First-principles data

| Formula | Space group | System | Theory | Calculated band gap [eV] |
|---|---|---|---|---|
| BiMgS2Br | - | (100)-cut slab, about 13 Å thick (on the ordered crystal's own axes), with La for the outermost Bi | MS-PBEl | 1.88 |
| Ag3Y5Ca | Amm2, #38 | - | HSE06 hybrid DFT | 0.00 |